Calculated properties

| Formula | Space group | System | Functional | Remark | Surface energy [J/m2] |
|---|---|---|---|---|---|
| (100) Ca2Cu2Sn surface | C2/c | 14.1 Å thick layer | OFR2 | doubtful: it includes the strain energy of another functional's geometry | 0.92 |